{"formula": "Ba2Cd2O2SeTe", "sg": "P3m1", "xc": "SOGGA", "mean electron mass [electron masses]": 0.19}
{"formula": "cesium nitrite (CsNO2)", "sg": "Amm2, #38", "xc": "LAK", "remark": "doubtful", "mean electron mass [electron masses]": 2.39}
{"formula": "CaBi2S4", "sg": "R-3m, #166", "xc": "r2SCAN+D3(BJ)", "mean electron mass [electron masses]": 0.31}
{"formula": "YHAt2", "sg": "P63/mmc, #194", "xc": "rVV10", "mean electron mass [electron masses]": 0.61}
{"formula": "InAl7N5P3", "sg": "Pm, #6", "xc": "r²SCAN", "mean electron mass [electron masses]": 0.30}
{"formula": "CdGaSbSe", "sg": "R3m", "xc": "r²SCAN", "mean electron mass [electron masses]": 0.05}
{"formula": "Be2CdS2Se", "sg": "Cmc21", "xc": "r²SCAN", "mean electron mass [electron masses]": 0.51}
{"formula": "NaGaP2Se3S3", "sg": "P1, #1", "xc": "r2SCAN+D3(BJ)", "mean electron mass [electron masses]": 0.40}